## WMoSe4 [P-3m1, no. 164]
r²SCAN+rVV10 results
energy spacing of the two uppermost valence bands: 0.09 eV

## Sc2NiRhAl4 [Amm2]
DFT (r2SCAN) results
n(Al 3p) per atom summed over filled states: 2.4
barycentre of the filled part of the Al 3p band referenced to the Fermi energy: -3.07 eV

## Na7O2(PO4) [Ibam, no. 72]
DFT (r2SCAN) results
atomic volume: 14 Å³ per atom

## Ti3RuPd2 [P4/mmm]
DFT (r2SCAN) results
atomic volume: 15 Å³ per atom

## Yb2Sn [P63/mmc]
DFT (r2SCAN) results
calculated energy band gap: 0.0 eV

## HfTa3C2As2 [P3m1, no. 156]
DFT (r2SCAN) results
enthalpy of formation: -0.8 eV per atom

## CsSrCuF6 [Imma]
hybrid DFT (HSE06) results
calculated min. direct gap: 3.60 eV

## CuAu14Ga [Amm2, no. 38]
DFT (r2SCAN) results
enthalpy of formation: 0.0 eV per atom

## LuPd2Si2 [I4/mmm, no. 139]
DFT (r2SCAN) results
electric field gradient V_zz at Lu: 0.23 ×10²¹ V/m²
lutetium electric field gradient (EFG) asymmetry parameter: 0.00
Lu quadrupolar coupling constant C_Q (absolute value): 19.2 MHz
highest zero-field quadrupole resonance frequency of the Lu nuclei: 4.11 MHz
electric field gradient V_zz at Pd: 1.24 ×10²¹ V/m²
palladium electric field gradient (EFG) asymmetry parameter: 0.00

## MnFePd6 [P4/mmm, no. 123]
DFT (r2SCAN) results
Fermi-level DOS projected onto Mn 3d orbitals (per eV per Mn atom): 0.13
Fermi-level DOS projected onto Fe 3d orbitals (per eV per Fe atom): 0.31
Fermi-level DOS projected onto Pd 4d orbitals (per eV per Pd atom): 0.66

## MgNi2RhB [P4/mmm]
DFT (r2SCAN) results
calculated energy band gap: 0.0 eV

## CdThV2O8 [I-4m2, no. 119]
hybrid DFT (HSE06) results
calculated min. direct gap: 4.61 eV
calculated fundamental gap including spin–orbit effects: 4.62 eV
calculated minimum direct band gap with spin-orbit coupling: 4.62 eV

## Hf2NiPd3Al2 [P3m1]
DFT (r2SCAN) results
colour parameter L*: 68
CIELAB a*: -1
b* value: -7
chroma (C*_ab): 7

## MnFeZnN [R3m]
DFT (r2SCAN) results
colour parameter L*: 76
CIELAB a*: 1
b* value: 3
chroma (C*_ab): 4

## Cs3Li2UBr9 [P-3m1, no. 164]
r²SCAN+U results
abs(m_spin) on U (SOC): 1.85 μ_B
net spin magnetic moment including spin–orbit interaction: 1.90 μB per formula unit

## Co3Ga2Al [P4/mmm]
DFT (r2SCAN) results
unscreened plasma energy of the conduction electrons: 4.32 eV
minimum unscreened ħω_p over polarizations: 3.07 eV
solar-weighted absorptance of an optically thick sample: 48 %
T_vis of a 10 nm film: 31 %
average interband ε₂ between 800 and 2500 nm: 21